DFT results

Q: What does DFT-r2SCAN give for substitutional Cl on the Si site at the Si-terminated CoSi2(111)/N-terminated WC-type TaN(0001) coincidence interface (substituting on the most open Si site, one solute atom per 0.86 nm², matched at 7:12 surface cells, rotated by 10.9°, TaN strained by -2.2% and -2.2%) (remark: not checked against measurements; an idealized interface, with no sites tried inside the TaN; a lower structure may exist; the clean interface may be only metastable)?
A: The segregation energy relative to a substitutional site in bulk CoSi2 (negative = favorable segregation) is -1.00 eV.

Task: estimate the DFT-r2SCAN result for Cu substituting for Co at the coincidence interface of Si-terminated CoSi2(111) with β-Si3N4(0001) (one solute atom per 0.49 nm², matched at 4:1 surface cells, rotated by 0°, Si3N4 strained by -1.2% and -1.2%) (remark: not checked against measurements; an idealized interface, with no sites tried inside the Si3N4).
Answer: minimum segregation energy over all sites, relative to a substitutional site in bulk CoSi2 (negative if bound) -0.49 eV